Within r2SCAN+rVV10, Pd single atom + V_S(top) in free-standing 1T-PtS₂ monolayer (landing site when arriving from above) (remark: this method missed its lab check) is found to have a height relative to the layer mid-plane (negative below) of 1.50 angstrom.